1. ZrSnS$_3$Se in No. 1: r2SCAN average DOS within approximately ±0.4 eV of the Fermi level 0.115 states/eV per atom
2. La5TlSe2S2 in Cm: r2SCAN average DOS within approximately ±0.4 eV of the Fermi level 0.460 states/eV per atom, ΔH$_{mix}$ relative to La$_5$TlSe$_4$ (I4/m) and La$_5$TlS$_4$ (I4/m) 6.104 meV per atom
3. Mo$_3$Rh$_5$ in No. 38, point defect V$_{Mo}^{0}$ (site 2 of 3), simulation box of 32 atoms: r²SCAN+rVV10 average DOS within approximately ±0.4 eV of the Fermi level 0.752 states/eV per atom
4. AgIn in No. 191, point defect Au$_{Ag}$, 1 of 18 replaced: r²SCAN+SOC average DOS within approximately ±0.4 eV of the Fermi level 0.341 states/eV per atom
5. trigonal tungsten vanadium sulfide (WVS4) in P-3m1, No. 164, Sc_V center, on 1 of 6 sublattice sites: rVV10 average DOS within approximately ±0.4 eV of the Fermi level 0.254 states/eV per atom, spin polarisation of the electronic states near the Fermi level -1.11 %, total magnetization of the cell 3.755 μB, maximum atom-resolved spin moment 0.796 μB
6. Hf$_2$MnPd$_9$ in No. 123, point defect V$_{Pd}^{0}$ (site 2 of 4), simulation box of 24 atoms: PBEsol average DOS within approximately ±0.4 eV of the Fermi level 0.450 states/eV per atom, spin polarisation of the electronic states near the Fermi level 15.71 %, total magnetization of the cell 8.569 μB, maximum atom-resolved spin moment 4.053 μB
7. A15 V$_3$Pd, point defect Ir$_{V}$, 1 of 24 replaced: HSEsol average DOS within approximately ±0.4 eV of the Fermi level 0.794 states/eV per atom
8. PtAgCu6 in P4/mmm, neutral Cu vacancy (next to 4 Ag and 8 Cu), 32-atom cell: MS0 average DOS within approximately ±0.4 eV of the Fermi level 0.309 states/eV per atom
9. LaIr$_2$GeP in No. 67: N12 average DOS within approximately ±0.4 eV of the Fermi level 0.589 states/eV per atom
10. Mo$_3$VS$_6$Se$_2$ in No. 8, point defect Vac$_{S}^{0}$ (site 6 of 6), simulation box of 24 atoms: mBEEF average DOS within approximately ±0.4 eV of the Fermi level 0.233 states/eV per atom, spin polarisation of the electronic states near the Fermi level 0.69 %, total magnetization of the cell 1.309 μB, maximum atom-resolved spin moment 0.998 μB
11. Ti$_4$IrRh in No. 123: PBEsol average DOS within approximately ±0.4 eV of the Fermi level 0.583 states/eV per atom
12. Co$_2$B (dicobalt boride) in No. 140, point defect Au$_{Co}$, 1 of 16 replaced: PBEsol average DOS within approximately ±0.4 eV of the Fermi level 1.007 states/eV per atom, spin polarisation of the electronic states near the Fermi level -45.21 %, total magnetization of the cell 13.17 μB, maximum atom-resolved spin moment 1.275 μB
13. Sc$_6$Al$_2$N in No. 225, point defect Pb$_{Al}$, 1 of 8 replaced: HSE06 average DOS within approximately ±0.4 eV of the Fermi level 0.698 states/eV per atom
14. Ti$_2$CrCN$_2$ in No. 107, substitutional vanadium impurity at the chromium site, doped with 20% vanadium: LDA (remark: not the ground state) average DOS within approximately ±0.4 eV of the Fermi level 0.684 states/eV per atom, total magnetization of the cell 0.000 μB, maximum atom-resolved spin moment 0.000 μB
15. YCu$_3$Al$_2$ in No. 191, point defect Y$_{i}^{0}$, simulation box of 54 atoms: HSE12 average DOS within approximately ±0.4 eV of the Fermi level 0.333 states/eV per atom
16. TiAu4Zn3 in P4/mmm, neutral Au vacancy, 32-atom cell: optB86b-vdW average DOS within approximately ±0.4 eV of the Fermi level 0.531 states/eV per atom
17. LaCu$_4$Ga$_6$ in No. 187: BEEF-vdW average DOS within approximately ±0.4 eV of the Fermi level 0.339 states/eV per atom
18. LaB$_2$C in No. 166, point defect V$_{La}^{0}$ (3-fold site), simulation box of 48 atoms: r2SCAN average DOS within approximately ±0.4 eV of the Fermi level 0.282 states/eV per atom
19. CaLa$_4$Te$_5$ in No. 87, point defect N$_{i}^{0}$, simulation box of 30 atoms: r2SCAN average DOS within approximately ±0.4 eV of the Fermi level 0.504 states/eV per atom
20. SrCa3Au2Zn6 in Pm: LDA average DOS within approximately ±0.4 eV of the Fermi level 0.567 states/eV per atom
21. Hf$_5$ZrN$_6$ in No. 155, point defect N$_{i}^{0}$, simulation box of 48 atoms: vdW-DF2 average DOS within approximately ±0.4 eV of the Fermi level 0.248 states/eV per atom
22. Ta$_4$SnC$_2$As in No. 187, point defect Ta$_{i}^{0}$, simulation box of 32 atoms: r²SCAN+SOC average DOS within approximately ±0.4 eV of the Fermi level 0.345 states/eV per atom
23. Ba$_5$Sr$_5$Mg$_2$ in No. 12: r²SCAN+D3(BJ) average DOS within approximately ±0.4 eV of the Fermi level 1.317 states/eV per atom
24. PdNi$_3$Se$_6$ in No. 146, point defect V$_{Ni}^{0}$ (site 3 of 3), simulation box of 30 atoms: BEEF-vdW average DOS within approximately ±0.4 eV of the Fermi level 0.597 states/eV per atom
25. Ta$_2$CuS$_4$ in No. 156, point defect C$_{S}$ (site 4 of 4), 1 of 16 replaced: r²SCAN+D3(BJ) average DOS within approximately ±0.4 eV of the Fermi level 0.400 states/eV per atom
26. La2ZnGa3Al4 in P-4m2, Hg substituting for Ga (5-fold site), 1 in 12: HSE06 average DOS within approximately ±0.4 eV of the Fermi level 0.327 states/eV per atom
27. W$_2$Si in No. 140, point defect V$_{W}^{0}$, simulation box of 24 atoms: HSE06 average DOS within approximately ±0.4 eV of the Fermi level 0.396 states/eV per atom
28. Ca$_3$Cu$_4$ in No. 148, point defect N$_{i}^{0}$, simulation box of 28 atoms: MS-PBEl average DOS within approximately ±0.4 eV of the Fermi level 0.429 states/eV per atom
29. Nb$_6$IrAu in No. 200: r²SCAN+SOC average DOS within approximately ±0.4 eV of the Fermi level 0.864 states/eV per atom
30. In$_3$AlN$_3$As in No. 156, point defect As$_{In}^{0}$ (site 2 of 3), simulation box of 32 atoms: HSEsol average DOS within approximately ±0.4 eV of the Fermi level 0.056 states/eV per atom
31. Pd$_9$CuSn$_2$ in No. 123, point defect Al$_{Sn}$, 1 of 4 replaced: r2SCAN average DOS within approximately ±0.4 eV of the Fermi level 0.751 states/eV per atom
32. RuIn$_2$ in No. 123, point defect Mg$_{In}$, 1 of 16 replaced: PBEsol average DOS within approximately ±0.4 eV of the Fermi level 0.479 states/eV per atom